formula & space group & case & functional & remark & result \\
\hline
LaScNi10 & Pmmm & neutral La antisite on the Ni site (site 1 of 5), 24-atom cell, chemical potentials of the pure elements & r²SCAN & - & defect formation energy 2.0 eV \\
WMo11 & Immm & neutral Mo-site vacancy (site 3 of 5), cell size N_atoms = 24 & GGA-PBEsol & - & density of states within about 0.4 eV of the Fermi level 0.685 states/eV per atom \\
V14PdIr & Pm-3m & - & HSE06 & doubtful: the average over energy may be far from the value at the Fermi level itself, and can even change the other way & density of states within about 0.4 eV of the Fermi level 0.855 states/eV per atom \\
Sr2GeO4 & P21/c & H substituting for O (site 3 of 4), 1 in 16 & GGA-PBEsol & - & substitution energy 4.7 eV \\
Zr2PdPtIn4 & P4/mmm & - & PET-OMat-S (machine-learned potential) & - & volume 20 Å³/atom \\
Rh5Co7 & P3m1 & Co-site Ir (site 1 of 7), x_Ir = 14.3% & optB86b-vdW & - & density of states within about 0.4 eV of the Fermi level 1.273 states/eV per atom; spin polarisation near the Fermi level -10.48 %; net spin moment of the cell 11.38 μB; largest spin moment on one atom 1.792 μB \\
NaBaHgBi & F-43m & (110) facet, thickness t = 5.7 Å & r²SCAN & - & electron affinity 2.2 eV \\
FrRb3Se2 & P-4m2 & neutral Rb-site vacancy (site 3 of 3), 24-atom cell, chemical potentials of the pure elements & HSE06 & doubtful: it includes the strain energy of another functional's geometry & defect formation energy 2.9 eV \\
Hf2Ta2WC5 & R-3m & W-site Mo, on 1 of 4 sublattice sites & GGA-PBEsol & - & substitution energy -0.2 eV \\
Ta4Se3S3 & Pm & - & PET-OMat-S (machine-learned potential) & - & elastic Debye temperature 275.0 K \\
MgC2 (magnesium acetylide) & P42/mnm & Mg-site Ti, on 1 of 16 sublattice sites & DD-RSH-CAM & - & calculated gap between filled and empty levels 2.303 eV; net spin moment of the cell 2 μB; largest spin moment on one atom 1.426 μB \\
V13Pd3 & Amm2 & neutral vanadium-site vacancy (site 1 of 7), in the vanadium-rich limit, using a cell of 32 atoms & r²SCAN+SOC & doubtful: it includes the strain energy of another functional's geometry & defect formation energy 2.8 eV \\
layered LiRhO2 & - & neutral Rh antisite on the Li site, 28-atom cell, chemical potentials of the pure elements & SevenNet-l3i5 (machine-learned potential) & - & defect formation energy 4.9 eV \\
InAl2B2As5 & R3m & (11-20) facet, thickness t = 7.6 Å & HSE06 & - & calculated band gap 1.4 eV \\
pyrite-type PbO2 & Pa-3 & (001) surface, 8.1 Å film & HSE06 & - & calculated smallest direct gap 1.402 eV \\
Ba2P7Br & P21/m & neutral P-site vacancy (site 5 of 5), cell size N_atoms = 40 & HSE06 & - & calculated gap between filled and empty levels 0.812 eV; net spin moment of the cell 1 μB; largest spin moment on one atom 0.179 μB \\
FeCuO3 & R-3 & - & PBEsol+SOC & not the ground state & largest spin moment on one atom 1.875 μB; largest orbital moment on one atom, in size 0.028 μB \\
NbRuNiAl & I-4m2 & - & HSE06 & - & calculated band gap 0.0 eV \\
ZrTaCoSi2 & I-4m2 & (100) facet, thickness t = 7.5 Å & PET-OMat-S (machine-learned potential) & - & surface energy 1.9 J/m2 \\
B4PN3 & Imm2 & - & r²SCAN+rVV10 & - & hole mass (harmonic mean over directions) 0.788 m_e \\
Pd2AuIn & P4/mmm & Au-site Ni, on 1 of 8 sublattice sites & PET-OMat-S (machine-learned potential) & - & substitution energy 0.6 eV \\
ScCoPtGa & F-43m & (110) facet, thickness t = 6.5 Å & r²SCAN & doubtful & work function 4.0 eV \\
MoRu7 & P-6m2 & (11-20) facet, thickness t = 5.4 Å & HSE06 & - & work function 4.5 eV \\
Ga4Al4Te3Se5 & P3m1 & P substituting for Te (site 1 of 3), 1 in 9 & r²SCAN+rVV10 & doubtful: the moment doesn't fit the electron count, so bands are partly filled on this k-mesh & calculated widest gap near the Fermi level 0.442 eV; calculated gap between filled and empty levels 0.000 eV \\